Computed values

| compound | case | functional | remark | result |
|---|---|---|---|---|
| dangling bond of C3≡Si• type near the SiO2/4H-SiC(11-20) interface | 0.8 Å into the 4H-SiC from interface 1, total charge 0, reaction: Si-H + H′2 → Si-H′ + HH′ | r²SCAN+rVV10 | one path at one site in one model; an end point may not be fully relaxed; the same calculation in HSE06 missed its lab check | initial-state energy relative to the isolated neutral passivated site and gas-phase H2 -0.09 eV; relative energy of the transition structure (zero: neutral passivated defect alone + gaseous H2) 2.57 eV |
| Si(001)/SiO2 interface, model 3 | Si dangling bond (backed by three Si, a centre of the Pb family) near the interface, 0.9 Å into the Si from interface 1, total charge 0, reaction: Si-H + H′2 → Si-H′ + HH′ | r2SCAN | one path at one site in one model; the same calculation in HSE06 missed its lab check | initial-state energy relative to the isolated neutral passivated site and gas-phase H2 0.08 eV; relative energy of the transition structure (zero: neutral passivated defect alone + gaseous H2) 2.64 eV; EFS relative to isolated neutral passivated site + H2(g) 0.20 eV |
| Ge dangling bond with two Ge and one O back bonds near the Ge(001)/Al2O3 interface | 0.3 Å into the Ge from interface 2, the lower (001) face of Ge against Al2O3, total charge 0, reaction: Ge-H + H′2 → Ge-H′ + HH′ | r2SCAN | one path at one site in one model; not checked against measurements | initial-state energy relative to the isolated neutral passivated site and gas-phase H2 0.29 eV; EFS relative to isolated neutral passivated site + H2(g) 0.29 eV |
| a Si dangling bond (backed by two Si and one Ge) near the interface of HfO2/SiO2 on Si0.75Ge0.25(001) strained to Si | 0.4 Å into the Si0.75Ge0.25 from interface 1, the upper (001) face of Si0.75Ge0.25 against SiO2, total charge 0, reaction: Si-H + H′2 → Si-H′ + HH′ | HSE06 | one path at one site in one model; this method missed its lab check | initial-state energy relative to the isolated neutral passivated site and gas-phase H2 -0.20 eV; EFS relative to isolated neutral passivated site + H2(g) 0.15 eV |
| dangling O bond (O bonded to only one Al) near the amorphous Al2O3/single-layer MoS2 interface | 0.9 Å into the amorphous Al2O3 from interface 2, total charge 0, reaction: O-H + H′2 → O-H′ + HH′ | HISS | one path at one site in one model; not checked against measurements | initial-state energy relative to the isolated neutral passivated site and gas-phase H2 0.16 eV; relative energy of the transition structure (zero: neutral passivated defect alone + gaseous H2) 1.96 eV; EFS relative to isolated neutral passivated site + H2(g) 0.16 eV |
| Ga DB backed by three N atoms near the GaN(0001)/Al2SiO5 interface | 0.9 Å into the GaN from interface 1, the Ga face, (0001), of GaN against Al2SiO5, total charge 0, reaction: Ga-H + H′2 → Ga-H′ + HH′ | HISS | one path at one site in one model; not checked against measurements | initial-state energy relative to the isolated neutral passivated site and gas-phase H2 1.04 eV; relative energy of the transition structure (zero: neutral passivated defect alone + gaseous H2) 2.09 eV; EFS relative to isolated neutral passivated site + H2(g) 1.29 eV |